{"compound": "a-InGaZnO4 (low density, 5.24 g/cc)", "system": "O atom (bonded to 2 In and 1 Ga; 2.53 Å from the defect) at interstitial H (charge -1; as a hydroxyl; nearest metals Ga at 2.4 Å, Zn at 2.5 Å, Ga at 3.1 Å, Ga at 3.6 Å and Zn at 3.6 Å)", "method": "LAK on r2SCAN geometries", "remark": "such values missed their lab check; a learned potential made the glass; it may ionize in a larger cell; metals trap two of the electrons, and in HSE06 such forms are almost never as stable as charge +1; includes a lasting rearrangement of the glass", "¹⁷O quadrupole coupling constant (C_Q) [MHz]": -4.66}